Computed values

[DFT-r2SCAN] missing O atom with Cl added, near the boundary of amorphous SiO2 on amorphous InGaZnO4, in the amorphous SiO2, 5.6 Å away from interface 1 (remark: one site in one model; shallow levels aren't counted): Fermi-level-independent charge state in the band gap of amorphous InGaZnO4 = 1 e